crystal  space group  system  theory  remark  density of states N(E) averaged over approximately EF ± 0.2 eV [states/eV per atom]
(100)-oriented AgCuAl surface  Imm2  4.5 Å film  LDA  doubtful  0.386